r²SCAN run on La in place of Si at the interface of SiO2 on Si(001), graded model, 1.69×10¹⁴ per cm² (remark: a nearly equal site gives another shift; energies inside the insulator are largely the cost of charging the slab; a lone dopant may differ; an idealized interface; this method failed its lab check) finished: energy difference ΔE for Si-site substitution in bulk-like Si, measured from the main interface site = 1.75 eV, E(Si site, 6th atomic layer of Si) − E(main interface site) = 1.79 eV, site energy when replacing a host atom in the third silicon atomic layer, with the main interface site taken as zero = 1.49 eV, relative energy when substituting for Si in the first Si atomic layer (main interface site = 0) = 0.05 eV, energy difference between the Si-substitutional interface site and the main interface site (former minus latter) = 0.00 eV, ΔE (substituting for Si in bulk SiO2, relative to the main interface site) = 2.49 eV
HSE run on Sn substituting for Ga or In at the In0.5Ga0.5As/InP(001) interface, 1.43×10¹⁴ atoms/cm² finished: ΔE (substituting for In in bulk InP, relative to the main interface site) = 0.19 eV, relative energy (In site in the 2nd atomic layer of In0.5Ga0.5As vs. main interface site) = 0.00 eV, relative energy (Ga site in the 2nd atomic layer of In0.5Ga0.5As vs. main interface site) = 0.04 eV, ΔE (substituting for Ga in bulk In0.5Ga0.5As, relative to the main interface site) = -0.04 eV
r²SCAN run on Zn in place of Al or Ga at the interface of Al0.25Ga0.75N on GaN(0001), 2.85×10¹⁴ per cm² finished: ΔE (substituting for Al in bulk Al0.25Ga0.75N, relative to the main interface site) = 0.07 eV
r²SCAN run on substitutional As on the Si site at the MoSi2(110)/Si(001) interface, 1.12×10¹⁴ atoms/cm² (remark: an idealized interface; this method failed its lab check) finished: ΔE (substituting for Si in bulk MoSi2, relative to the main interface site) = 1.47 eV
r²SCAN run on B in place of Si at the interface of NiSi(010) on Si(001), 1.69×10¹⁴ per cm² (remark: an idealized interface; this method failed its lab check) finished: ΔE (substituting for Si in bulk NiSi, relative to the main interface site) = 1.42 eV
r²SCAN run on F in place of O at the interface of Au(001) on β-Ga2O3(100), 2.83×10¹⁴ per cm² (remark: a lone dopant may differ; an idealized interface; this method failed its lab check on Si and Ge) finished: energy cost of moving the impurity from the main interface site to a substitutional O site in the bulk of β-Ga2O3 = 0.96 eV, site energy difference between substitution for O in the sixth atomic layer of beta-Ga2O3 and the main interface site = 0.88 eV, ΔE for O substitution in atomic layer 5 of beta-Ga2O3 vs. the main interface site = 0.68 eV, energy relative to the main interface site (in place of O, in the third atomic layer of β-Ga2O3) = 0.33 eV, E(X_O, first atomic layer of β-Ga2O3) − E(X, main interface site) = 0.00 eV
r²SCAN run on Ag(110)/GaAs(110) contact with an interfacial H interstitial, 2.2×10¹⁴ atoms/cm² (remark: another sort of site lies lower; an idealized interface; this method failed its lab check on Si and Ge) finished: ΔE (main interface site → interstitial site in bulk GaAs) = 1.59 eV, interstitial site energy at the interface, referenced to the main interface site = 0.00 eV, energy difference between the Ag-substitutional interface site and the main interface site (former minus latter) = -0.11 eV, relative energy of an interstitial in bulk silver (main interface site as zero) = 0.50 eV
r²SCAN run on Si_Al, Si_Ga or Si_In at the In0.5Al0.5As/In0.5Ga0.5As(001) interface, 1.44×10¹⁴ atoms/cm² finished: ΔE (substituting for Ga in bulk In0.5Ga0.5As, relative to the main interface site) = 0.08 eV, ΔE (substituting for In in bulk In0.5Ga0.5As, relative to the main interface site) = -0.03 eV, energy with respect to the principal interfacial site when replacing In in the eighth atomic plane of In0.5Ga0.5As = -0.03 eV, relative energy E_rel at the gallium site in the 4th atomic plane of In0.5Ga0.5As (main interface site as reference) = 0.13 eV, relative energy E_rel at the indium site in the 4th atomic plane of In0.5Ga0.5As (main interface site as reference) = 0.00 eV, relative energy (Ga site in the 2nd atomic layer of In0.5Ga0.5As vs. main interface site) = 0.17 eV
r²SCAN run on Zn in place of Ge or Si at the interface of Ge on Si0.25Ge0.75(001), 1.59×10¹⁴ per cm² (remark: the alloy is an ordered stand-in) finished: ΔE (substituting for Ge in bulk Si0.25Ge0.75, relative to the main interface site) = 0.19 eV, ΔE (substituting for Si in bulk Si0.25Ge0.75, relative to the main interface site) = 0.16 eV, energy change on moving the dopant from the main interface site to the Si site in the sixth atomic layer on the Si0.25Ge0.75 side = 0.16 eV, relative energy ΔE at the substitutional Si site in the third atomic layer of Si0.25Ge0.75 (main interface site taken as zero) = 0.14 eV, relative energy (Si site in the 2nd atomic layer of Si0.25Ge0.75 vs. main interface site) = 0.12 eV, ΔE vs. main interface site (Ge site, Si0.25Ge0.75 atomic layer 1) = 0.12 eV
r²SCAN run on B in place of Ge at the interface of GeO2 on Ge(111), 1.79×10¹⁴ per cm² (remark: energies inside the insulator are largely the cost of charging the slab; an idealized interface; this method failed its lab check) finished: energy difference ΔE for Ge-site substitution in bulk-like Ge, measured from the main interface site = 1.86 eV, E(Ge site, 6th atomic layer of Ge) − E(main interface site) = 1.80 eV, site energy when replacing a host atom in the third germanium atomic layer, with the main interface site taken as zero = 1.68 eV, relative energy when substituting for Ge in the first Ge atomic layer (main interface site = 0) = 1.12 eV, energy difference between the Ge-substitutional interface site and the main interface site (former minus latter) = 0.00 eV, ΔE (substituting for Ge in bulk GeO2, relative to the main interface site) = 0.97 eV
HSE run on interfacial In occupying the Si site in the C54-TiSi2(311)/Si(111) contact, 1.3×10¹⁴ atoms/cm² (remark: the contact is strongly strained; an idealized interface; the same calculation in r2SCAN failed its lab check) finished: energy difference ΔE for Si-site substitution in bulk-like Si, measured from the main interface site = 1.48 eV, site energy when replacing a host atom in the third silicon atomic layer, with the main interface site taken as zero = 0.77 eV, relative energy (Si site in the 2nd Si atomic layer vs. main interface site) = -0.04 eV, relative energy when substituting for Si in the first Si atomic layer (main interface site = 0) = 0.00 eV, relative energy of a dopant substituting for Si in bulk C54 TiSi2 (main interface site = 0) = 1.19 eV
r²SCAN run on Cl in an interfacial interstitial site of the Si0.5Ge0.5/Si(111) heterostructure, 1.95×10¹⁴ atoms/cm² (remark: the alloy is an ordered stand-in) finished: relative energy of an interstitial in bulk silicon (main interface site as zero) = 0.23 eV, interstitial site energy at the interface, referenced to the main interface site = 0.00 eV, ΔE (main interface site → interstitial site in bulk Si0.5Ge0.5) = -0.03 eV
r²SCAN run on O in an interfacial interstitial site of the Si0.5Ge0.5/Ge(001) heterostructure, 1.55×10¹⁴ atoms/cm² (remark: the alloy is an ordered stand-in) finished: relative energy of an interstitial in bulk germanium (main interface site as zero) = 1.78 eV, interstitial site energy at the interface, referenced to the main interface site = 0.00 eV, ΔE (main interface site → interstitial site in bulk Si0.5Ge0.5) = 0.00 eV
r²SCAN run on Mn in place of Al, Ga or In at the interface of In0.5Al0.5P on In0.5Ga0.5P(001), 1.55×10¹⁴ per cm² finished: ΔE vs. main interface site (Al site, In0.5Al0.5P atomic layer 1) = 0.06 eV, ΔE (substituting for In in bulk In0.5Al0.5P, relative to the main interface site) = 0.23 eV, ΔE (substituting for Al in bulk In0.5Al0.5P, relative to the main interface site) = 0.10 eV
HSE run on Al/Ge junction, Al(001) on Ge(001), with substitutional As on the Ge site at the interface, 1.55×10¹⁴ atoms/cm² (remark: an idealized interface; the same calculation in r2SCAN failed its lab check) finished: energy difference ΔE for Ge-site substitution in bulk-like Ge, measured from the main interface site = 0.91 eV, site energy when replacing a host atom in the third germanium atomic layer, with the main interface site taken as zero = 0.37 eV, relative energy when substituting for Ge in the first Ge atomic layer (main interface site = 0) = 0.00 eV
HSE run on NiSi(101) film on Si(111) substrate, Zr on the Ni site at the interface, 1.95×10¹⁴ atoms/cm² (remark: another sort of site lies lower; a lone dopant may differ; an idealized interface; the same calculation in r2SCAN failed its lab check) finished: relative energy (Ni site in the 2nd atomic layer of NiSi vs. main interface site) = 0.00 eV, ΔE (substituting for Ni in bulk NiSi, relative to the main interface site) = 2.39 eV
r²SCAN run on Al substituting for Ga or In at the In0.25Ga0.75N/GaN(0001) interface, 2.85×10¹⁴ atoms/cm² finished: ΔE (substituting for Ga in bulk GaN, relative to the main interface site) = 0.07 eV, E(Ga site, 5th atomic layer of GaN) − E(main interface site) = 0.06 eV, relative energy ΔE at the substitutional Ga site in the third atomic layer of GaN (main interface site taken as zero) = 0.07 eV, ΔE vs. main interface site (Ga site, GaN atomic layer 1) = 0.05 eV, relative energy (Ga site in the 2nd atomic layer of In0.25Ga0.75N vs. main interface site) = 0.00 eV, ΔE (substituting for Ga in bulk In0.25Ga0.75N, relative to the main interface site) = -0.01 eV
HSE run on Mg_Al, Mg_Ga or Mg_In at the In0.5Al0.5P/In0.5Ga0.5P(001) interface, 1.55×10¹⁴ atoms/cm² finished: ΔE (substituting for Ga in bulk In0.5Ga0.5P, relative to the main interface site) = -0.03 eV, relative energy E_rel at the gallium site in the 4th atomic plane of In0.5Ga0.5P (main interface site as reference) = 0.00 eV, relative energy (Ga site in the 2nd atomic layer of In0.5Ga0.5P vs. main interface site) = 0.01 eV, ΔE (substituting for Al in bulk In0.5Al0.5P, relative to the main interface site) = 0.11 eV
r²SCAN run on substitutional B on the Si site at the TiSi(001)/Si(111) interface, 1.95×10¹⁴ atoms/cm² (remark: another sort of site lies lower; the contact is strongly strained; a lone dopant may differ; an idealized interface; this method failed its lab check) finished: energy difference ΔE for Si-site substitution in bulk-like Si, measured from the main interface site = 0.70 eV, E(Si site, 6th atomic layer of Si) − E(main interface site) = 0.55 eV, site energy when replacing a host atom in the third silicon atomic layer, with the main interface site taken as zero = 0.34 eV, relative energy (Si site in the 2nd Si atomic layer vs. main interface site) = 0.00 eV, relative energy when substituting for Si in the first Si atomic layer (main interface site = 0) = 0.14 eV, ΔE vs. main interface site (Si site, TiSi atomic layer 1) = 0.24 eV
r²SCAN run on Se substituting for Si at the interface between GaP and the Si(001) substrate, 1.69×10¹⁴ atoms/cm² finished: energy difference ΔE for Si-site substitution in bulk-like Si, measured from the main interface site = 0.16 eV, substitutional impurity energy in the seventh atomic plane of silicon, referenced to the principal interface site = 0.16 eV, site energy when replacing a host atom in the third silicon atomic layer, with the main interface site taken as zero = 0.29 eV, relative energy (Si site in the 2nd Si atomic layer vs. main interface site) = 0.00 eV
r²SCAN run on Ge_Si substitutional impurity at the CoSi2(111)∥Si(111) interface, type-B orientation, 1.95×10¹⁴ atoms/cm² (remark: the contact is strongly strained; an idealized interface; this method failed its lab check) finished: energy difference ΔE for Si-site substitution in bulk-like Si, measured from the main interface site = 0.05 eV, E(Si site, 6th atomic layer of Si) − E(main interface site) = 0.05 eV, site energy when replacing a host atom in the third silicon atomic layer, with the main interface site taken as zero = 0.05 eV, relative energy (Si site in the 2nd Si atomic layer vs. main interface site) = 0.00 eV, relative energy when substituting for Si in the first Si atomic layer (main interface site = 0) = 0.11 eV, ΔE vs. main interface site (Si site, CoSi2 atomic layer 1) = 0.48 eV
HSE run on TiSi(010)/Si(110) interface with interstitial F, 1.59×10¹⁴ atoms/cm² (remark: another sort of site lies lower; the contact is strongly strained; an idealized interface; the same calculation in r2SCAN failed its lab check) finished: relative energy of an interstitial in bulk silicon (main interface site as zero) = 1.79 eV, relative energy when substituting for Si in the first Si atomic layer (main interface site = 0) = -0.08 eV, interstitial site energy at the interface, referenced to the main interface site = 0.00 eV, ΔE (main interface site → interstitial site in bulk TiSi) = 3.19 eV
r²SCAN run on Tl in place of Ge or Si at the interface of Ge on Si(111), 1.95×10¹⁴ per cm² finished: relative energy (Ge site in the 2nd Ge atomic layer vs. main interface site) = 0.00 eV, energy difference ΔE for Ge-site substitution in bulk-like Ge, measured from the main interface site = -0.05 eV
r²SCAN run on Al_Ge or Al_Si at the Si0.5Ge0.5/Si(110) interface, 1.19×10¹⁴ atoms/cm² (remark: the alloy is an ordered stand-in) finished: relative energy (Si site in the 2nd atomic layer of Si0.5Ge0.5 vs. main interface site) = 0.00 eV, relative energy (Ge site in the 2nd atomic layer of Si0.5Ge0.5 vs. main interface site) = 0.02 eV, ΔE (substituting for Ge in bulk Si0.5Ge0.5, relative to the main interface site) = -0.02 eV, ΔE (substituting for Si in bulk Si0.5Ge0.5, relative to the main interface site) = -0.04 eV